| Compound | Space group | System | Theory | Remark | Result |
|---|---|---|---|---|---|
| BaZnOS | P63mc | - | r²SCAN | - | density 4.85 g/cm³; energy above competing phases 66 meV/atom; cohesive energy 4.31 eV/atom |
| Na3O(N3) | No. 140 | - | r²SCAN | - | density 2.14 g/cm³; energy above competing phases 40 meV/atom; cohesive energy 3.53 eV/atom |
| WC/HfO2/SiO2 interface model with HfO2 and SiO2 thicknesses of 2.4 and 0.7 nm, 1 Sc in its cap plane and 2 N in its oxygen plane | - | - | VASP (PBE) | - | threshold voltage 0.213 V; log10 of the gate leakage -6.20 A/cm²; channel charge 6.70 10¹²/cm²; effective work function 4.43 eV |
| Ga-doped Si (10^18.9 cm⁻³) grown at 1000 °C | - | - | HSE (25% exact exchange in Si, 33% in Ge) defect energies in mass action | an upper limit | log10 of the compensating charge per cm³ 12 |
| Ca5Pd2Tl | I4/mcm | - | r²SCAN | - | volume 28.1 Å³ per atom |
| rock-salt ZrO | Fm-3m | (111) surface | r²SCAN+rVV10 | - | surface energy 0.55 J/m² |
| ThOSe | No. 129 | (001) facet | the study of adsorption in HSE06 (starting from r²SCAN+rVV10's structures) | - | adsorption energy of CO by HSE06 -0.43 eV |
| Ca5Si2N6 | C2/m | - | r²SCAN | - | density 3.06 g/cm³; energy above competing phases 18 meV/atom; cohesive energy 5.06 eV/atom |